First-principles data

Crystal  Theory  Remark  Result
TaC(100) (Fm-3m) deposited on CaO(100) (Fm-3m)  r2SCAN+rVV10 with HSE06 band edges  this method failed a lab check: a barrier's change between two metals on one substrate  n-type Schottky barrier 1.56 eV; p-type Schottky barrier 3.75 eV
Fm-3m TiN(100) on F-43m CdSe(100)  r2SCAN+rVV10 with HSE06 band edges  this method failed a lab check: a barrier's change between two metals on one substrate  n-type Schottky barrier -0.362 eV; p-type Schottky barrier 1.75 eV
monolayer MoSe2 on Fe(110)  r2SCAN+rVV10 with HSE06 band edges  this method failed a lab check: a barrier's change between two contacts, against spectra  n-type Schottky barrier 0.776 eV; p-type Schottky barrier 1.03 eV
P63/mmc Mo2GaC(0001) on P21 HfZrO4(001) [ferroelectric hafnia (100)]  r2SCAN+rVV10 with HSE06 band edges  this method failed a lab check: a barrier's change between two metals on one substrate  n-type Schottky barrier 1.76 eV; p-type Schottky barrier 3.96 eV
Ti on Ga2AsSb(001)  r2SCAN with HSE06 band edges  this method failed a lab check: a barrier's change between two contacts on one III–V crystal; this method failed a lab check: a barrier's change between two nitrides or other such compounds on Si or Ge  n-type Schottky barrier -0.00878 eV; p-type Schottky barrier 0.420 eV
NiAl(110)/Sc2O3(110) stack  r2SCAN+rVV10 with HSE06 band edges  -  n-type Schottky barrier 2.04 eV
Zr3Te(100) (I-4) deposited on AlAs(100) (F-43m), coincidence cell 2  r2SCAN+rVV10 with HSE06 band edges  this method failed a lab check: a barrier's change between two metals on one substrate  n-type Schottky barrier 1.22 eV; p-type Schottky barrier 0.764 eV
Ag(100) (Fm-3m) deposited on BaSiO3(001) (P2_12_12_1)  r2SCAN+rVV10 with HSE06 band edges  this method failed a lab check: a barrier's change between two metals on one substrate  n-type Schottky barrier 2.64 eV; p-type Schottky barrier 3.82 eV
Ti5Si3(0001) (P6_3/mcm) deposited on Si3N4(0001) (P6_3/m)  r2SCAN+rVV10 with HSE06 band edges  this method failed a lab check: a barrier's change between two metals on one substrate  n-type Schottky barrier 3.54 eV; p-type Schottky barrier 2.25 eV
Sb(01-15) (R-3m) deposited on CaIr2P2(10-10) (P3_221)  r2SCAN+rVV10 with HSE06 band edges  this method failed a lab check: a barrier's change between two metals on one substrate  n-type Schottky barrier 0.452 eV; p-type Schottky barrier 0.219 eV
Pd(001) on KBr(001) (rock salt structure)  r2SCAN+rVV10 with HSE06 band edges  -  n-type Schottky barrier 2.20 eV
Nb2Se(001) (C2/m) deposited on ZrS2(0001) (P-3m1)  r2SCAN+rVV10 with HSE06 band edges  this method failed a lab check: a barrier's change between two metals on one substrate  n-type Schottky barrier 0.225 eV; p-type Schottky barrier 1.45 eV